{"compound": "Ti5MoZn4", "space_group": "P4/mmm", "method": "r²SCAN", "calculated energy band gap [eV]": 0.00}
{"compound": "Al₃LuC₃", "space_group": "No. 194", "method": "HSE", "calculated max. energy gap near EF [eV]": 0.704, "calculated occupied-unoccupied gap [eV]": 0.704}